Calculated properties

Fe3AsO6 (R3) by r2SCAN+U, by a search for non-collinear orders → net moment μ_net with unconstrained spin directions 0.00 μB per formula unit
In3C2 (Pmmm, no. 47) by DFT (r2SCAN) → formation energy from the elements 0.10 eV atom⁻¹
ZnScInSe4 (C2/c, no. 15) by r2SCAN+rVV10 → calculated density 5.10 g/cm³, formation energy with respect to competing phases 63 meV/atom, atomisation energy per atom 3.89 eV atom⁻¹
tetragonal ZrH2 by DFT (r2SCAN) → net spin moment 0.00 μB/atom
Bi2Sn3Te3 (Pm-3m, no. 221) by r2SCAN+rVV10 → mean atomic volume 31.8 Å3/atom
PtVSbS6 (P-1, no. 2) by r2SCAN+rVV10 → calculated band-gap energy 0.31 eV
LiMn2O4 (P-4m2, no. 115) by r2SCAN+U (remark: the magnetic order is undecided) → maximum atomic magnetic moment μ_max 3.29 Bohr magnetons, magnetisation μ_0M 0.49 T, energy change from FM to the most stable non-FM ordering -14 meV per magnetic atom
Heusler Co2VSi by DFT (r2SCAN) → bulk modulus B_0 242 GPa
Ga5P3Se2S (Pmm2, no. 25) by DFT (r2SCAN) → bulk modulus B_0 61 GPa
Mn2Ni2GeSi (Pmc21, no. 26), double counting: fixed, kelvin: 600 by r2SCAN+DMFT at 600 K with a fixed double counting, paramagnetic → DMFT gap in the paramagnetic phase 0.0 eV, maximum single-axis long-lived local moment of the paramagnetic phase from DMFT 2.90 Bohr magnetons, largest instantaneous local magnetic moment along one axis from DMFT 3.21 Bohr magnetons
Th3IrH4O4 (Amm2, no. 38) by DFT (r2SCAN) → shear modulus 56 GPa, modulus of elasticity in tension 150 GPa
Be3AlCrVO8 (P21/m) by r2SCAN+U → bulk modulus B_0 221 GPa
Nd2Se3 (Pnma, no. 62), without spin polarization by DFT (r2SCAN) → calculated density 6.48 g/cm³; vs expt.: Nd2Se3 (I-43d): density 6.67 g/cm³
Sr5C2Te (Cm, no. 8) by DFT (r2SCAN) (remark: the magnetic order is undecided) → net spin moment 0.07 μB/atom
ordered In0.5Al0.5N (P3m1, no. 156), without spin polarization by r2SCAN+rVV10 → calculated band-gap energy 1.35 eV; vs expt.: In0.5Al0.5N (alloy, wurtzite, P63mc): optical gap 2.56 eV (film, sputtered on sapphire, degenerate n-type 10^20-10^21 cm-3, Burstein-Moss shifted)
zavaritskite (BiOF) (P4/nmm) by DFT (r2SCAN) → shear modulus 43 GPa, modulus of elasticity in tension 117 GPa
Ru4C (P-3m1) by DFT (r2SCAN) → mean atomic volume 12.0 Å3/atom
LaMn2GeSi (I4mm, no. 107) by DFT (r2SCAN) → formation energy from the elements -0.64 eV atom⁻¹
Eu3Cu2Se4 (P3, no. 143) by DFT (r2SCAN) → formation energy from the elements -1.52 eV atom⁻¹
CaAgCuCl4 (Cm) by DFT (r2SCAN) → calculated density 3.52 g/cm³, formation energy with respect to competing phases 79 meV/atom, atomisation energy per atom 3.46 eV atom⁻¹
KLaSi (P21/m, no. 11) by DFT (r2SCAN) (remark: the magnetic order is undecided) → net spin moment 0.03 μB/atom
Cr2CoGa2 (I4/mmm, no. 139) by BEEF-vdW → net spin moment 0.00 μB/atom
Zn (I4/mmm, no. 139) by DFT (r2SCAN) → net spin moment 0.00 μB/atom
GaO (Pbca, no. 61) by DFT (r2SCAN) → net spin moment 0.00 μB/atom
La2W2O7 (I41/a, no. 88) by r2SCAN+U → net spin moment 0.36 μB/atom
Co4PdS5 (P42/mmc, no. 131) by DFT (r2SCAN) → mean atomic volume 18.0 Å3/atom
ordered Mg0.25Zn0.75S (Pmc21, no. 26) by DFT (r2SCAN) → net spin moment 0.00 μB/atom
Mn2SiN3 (Cmc21, no. 36) by DFT (r2SCAN) → net spin moment 0.00 μB/atom
Ba2HfOS3 (Cmcm) by DFT (r2SCAN) → formation energy from the elements -2.61 eV atom⁻¹
FeNbO4 (C2/m, no. 12) by DFT (r2SCAN) → net spin moment 0.00 μB/atom
Co2SnBr6 (I4mm, no. 107), (100) slab by r2SCAN+rVV10 → surface energy σ 0.16 J/m2
Ga2MoO6 (P21/c) by r2SCAN+rVV10 → calculated density 5.52 g/cm³, formation energy with respect to competing phases 5 meV/atom, atomisation energy per atom 5.36 eV atom⁻¹